First-principles data

According to r2SCAN+rVV10, a Cl atom (bonded to Si) of intact adsorbed SiH2Cl2 on pristine (-111) facet of m-ZrO2 (coverage 0.75 per nm²) (remark: at best metastable, as a reacted form is lower) has a Cl–Si bond length of 2.18 angstrom and a vertical position with respect to the top non-H surface atom prior to adsorption of 2.0 angstrom.
According to r2SCAN+rVV10, a Cl atom (in Cl3Si; bonded to Si) of the adsorbed product of the step SiCl4 → SiCl3* + Cl* on clean Rh(111) surface (coverage 1.01 per nm²) (remark: the product may have lower forms) has a Cl–Si bond length of 2.05 angstrom and a vertical position with respect to the top non-H surface atom prior to adsorption of 3.8 angstrom.
According to r2SCAN+rVV10, a Cl atom (bonded to Si and Co of the surface; one of 2 alike) of intact adsorbed SnCl4 on bare CoSi2(111), ending in a Si-Co-Si trilayer (coverage 0.91 per nm²) (remark: partly dissociated, with a bond stretched by over 18%; at best metastable, as a reacted form is lower) has a distance from adsorbate Cl to the bonded surface Si atom of 2.27 angstrom, a distance from adsorbate Cl to the bonded surface Co atom of 2.47 angstrom and a vertical position with respect to the top non-H surface atom prior to adsorption of 1.8 angstrom.
According to r2SCAN+rVV10, a Cl atom (in C2H6ClSi; bonded to Si; accepting an H bond from O) of reacted SiMe2Cl2 (split into C2H6ClSi (on O) and Cl (on Hf)) on amorphous HfO2 with 6.7 OH per nm² (coverage 0.84 per nm²) (remark: one small patch, and a learned potential made the glass; other products may be lower) has a Cl–Si bond length of 2.12 angstrom, a H···A hydrogen-bond length (accepted from O) of 2.49 angstrom and a vertical position with respect to the top non-H surface atom prior to adsorption of 1.8 angstrom.
According to r2SCAN+rVV10, a Cl atom (in Cl2HSi; bonded to Si, and to Al of the surface) of reacted SiHCl3 (split into Cl2HSi (on Al and N) and Cl (on Al)) on bare AlN(10-10) (coverage 1.08 per nm²) (remark: other products may be lower) has a Cl–Si bond length of 2.24 angstrom, a distance from adsorbate Cl to the bonded surface Al atom of 2.30 angstrom and a vertical position with respect to the top non-H surface atom prior to adsorption of 2.1 angstrom.
At the r2SCAN+rVV10 level, a Cl atom (in a molecule with no bond to the surface; bonded to Si; one of 2 alike) of intact adsorbed SiMe2Cl2 on amorphous SiO2 with 4.1 OH per nm² (coverage 0.69 per nm²) (remark: one small patch, and a learned potential made the glass; the surface is metastable, as it has a lower form) shows a Cl–Si bond length of 2.07 angstrom and a vertical position with respect to the top non-H surface atom prior to adsorption of -0.7 angstrom.